Computed values

jeppeite (K2Ti6O13) [C2/m] was studied in r²SCAN, where its mean K on-site force constant equals 45 N/m, its mean Ti on-site force constant equals 376 N/m and its mean O on-site force constant equals 214 N/m.
Within r2SCAN+U, CaLa2FeO6 [P-1, triclinic] is found to have a mean Ca on-site force constant of 212 N/m, a mean La on-site force constant of 163 N/m, a mean Fe on-site force constant of 483 N/m and a mean O on-site force constant of 164 N/m.
Ti3Ta2C4 [C2/m, monoclinic] was studied in r²SCAN, where its mean Ti on-site force constant equals 271 N/m, its mean Ta on-site force constant equals 318 N/m and its mean C on-site force constant equals 269 N/m.
InF2 [C2/c] was studied in r²SCAN, where its mean In on-site force constant equals 184 N/m and its mean F on-site force constant equals 95 N/m.